Calculated properties

With HSE, we obtain for O on C's site near the interface of nitrided SiO2 on the polar faces of 4H-SiC (interface 1 of nitrided SiO2 on Si-face 4H-SiC (0001), 3.3 Å into the 4H-SiC) (remark: one site in one model; shallow levels aren't counted) a stable charge state at the VBM of 4H-SiC of 2 e and a stable charge state at the CBM of 4H-SiC of 0.00 e.